DFT results

Compound & System & Method & Remark & Result \\
\hline
SiO₂/Si₀.₇₅Ge₀.₂₅(110) strained to Si & Si dangling bond (backed by three Si, a centre of the Pb family) near the interface, 0.7 Å into the Si0.75Ge0.25 from interface 2, total charge +1, reaction: Si-H + H in a bond of the channel → bare Si + H2 & DFT-r2SCAN & one path at one site in one model; the H2 is bound to the site; the same calculation in HSE06 missed its lab check & relative IS energy (reference: neutral dangling bond alone + H₂ gas + hole at Ev of Si₀.₇₅Ge₀.₂₅) 0.07 eV; E(TS) − E(neutral DB) − E(H₂, gas) − E(hole at Si₀.₇₅Ge₀.₂₅ VBM) 0.94 eV; final-state energy EFS measured from the separated neutral dangling bond, gas-phase H₂ and hole at the top of the Si₀.₇₅Ge₀.₂₅ valence band 0.32 eV \\
near-interface Si dangling-bond defect (two Ge neighbors, one O neighbor) in HfO₂/SiO₂/strained Si₀.₇₅Ge₀.₂₅(001) (lattice-matched in plane to Si) & 0.4 Å into the Si0.75Ge0.25 from interface 4, the lower (001) face of Si0.75Ge0.25 against SiO2, total charge +1, reaction: Si-H + H on an anion → bare Si + H2 & HISS & one path at one site in one model; the reactants have a lower arrangement; the same calculation in HSE06 missed its lab check & relative IS energy (reference: neutral dangling bond alone + H₂ gas + hole at Ev of Si₀.₇₅Ge₀.₂₅) -0.58 eV \\